First-principles data

Compound	Space group	System	Functional	Calculated lowest direct band-gap energy E$_{dir}$ [eV]
CuAuCs$_4$As$_2$	C2/m, #12	pressure: 8 GPa	DD-r2SCANH	1.568